DFT results

Q: What does DFT (PBEsol) give for Y$_2$PaCH$_4$ (R3m)?
A: The thermal pressure coefficient at 300 K (PBEsol) is 1.93 MPa/K and the PBEsol magnitude of the mean linear thermal expansivity at T = 300 K is 6.1 ×10⁻⁶ K⁻¹.

Task: estimate the DFT (PBEsol) result for tetragonal perovskite SrNbO$_3$ (I4/mcm).
Answer: thermal pressure coefficient at 300 K (PBEsol) 4.80 MPa/K and PBEsol-calculated average linear TEC mismatch with a 11 × 10⁻⁶ K⁻¹ target in the range 300–1000 K 0.6 ×10⁻⁶ K⁻¹

Q: What does DFT (PBEsol) give for KBa$_2$SbO (P4/mmm)?
A: The thermal pressure coefficient at 300 K (PBEsol) is 2.44 MPa/K and the adiabatic temperature rise per unit pressure at 300 K (PBEsol) is 13.6 K/GPa.

Task: estimate the DFT (PBEsol) result for Zr$_2$BN (R$\bar{3}$m).
Answer: thermal pressure coefficient at 300 K (PBEsol) 3.51 MPa/K

Task: estimate the DFT (PBEsol) result for HfSiO$_4$ (I4$_1$/amd).
Answer: thermal pressure coefficient at 300 K (PBEsol) 1.95 MPa/K

Q: What does DFT (PBEsol) give for CuPt-ordered In$_2$SbAs?
A: The thermal pressure coefficient at 300 K (PBEsol) is 0.77 MPa/K.

Task: estimate the DFT (PBEsol) result for Sm$_2$O$_2$(CN$_2$) (P$\bar{3}$m1).
Answer: thermal pressure coefficient at 300 K (PBEsol) 2.86 MPa/K and PBEsol magnitude of the mean linear thermal expansivity at T = 300 K 7.9 ×10⁻⁶ K⁻¹

Q: What does DFT (PBEsol) give for Mg$_3$CuAl$_3$Si$_2$ (P$\bar{6}$2m)?
A: The thermal pressure coefficient at 300 K (PBEsol) is 3.70 MPa/K.

Q: What does DFT (PBEsol) give for PdP$_2$ (I$\bar{4}$2d)?
A: The thermal pressure coefficient at 300 K (PBEsol) is 2.07 MPa/K.

Task: estimate the DFT (PBEsol) result for Sc$_2$BN (Cmcm).
Answer: thermal pressure coefficient at 300 K (PBEsol) 3.53 MPa/K

Q: What does DFT (PBEsol) give for NaCl-type ScAs?
A: The thermal pressure coefficient at 300 K (PBEsol) is 2.83 MPa/K.

Task: estimate the DFT (PBEsol) result for NbSiAs (P4/nmm).
Answer: thermal pressure coefficient at 300 K (PBEsol) 3.54 MPa/K

Task: estimate the DFT (PBEsol) result for Ca$_3$Mg (Pm$\bar{3}$m).
Answer: thermal pressure coefficient at 300 K (PBEsol) 1.45 MPa/K and magnitude of the PBEsol isochoric thermal pressure coefficient γ$_V$ at 300 K 1.45 MPa/K

Task: estimate the DFT (PBEsol) result for CaLaAlO$_4$ (I4mm).
Answer: thermal pressure coefficient at 300 K (PBEsol) 5.77 MPa/K

Q: What does DFT (PBEsol) give for CaCdGe (P$\bar{6}$2m)?
A: The thermal pressure coefficient at 300 K (PBEsol) is 3.02 MPa/K.

Task: estimate the DFT (PBEsol) result for Hf$_6$OsSb$_2$ (P$\bar{6}$2m).
Answer: thermal pressure coefficient at 300 K (PBEsol) 3.61 MPa/K and magnitude of the PBEsol isochoric thermal pressure coefficient γ$_V$ at 300 K 3.61 MPa/K